trigonal CFeGaMo (space group P-3m1, #164) / r²SCAN / mean Bader basin volume (Mo) 13.6 Å³ / mean Bader basin volume (Fe) 9.9 Å³ / mean Bader basin volume (Ga) 15.4 Å³ / mean Bader basin volume (C) 8.9 Å³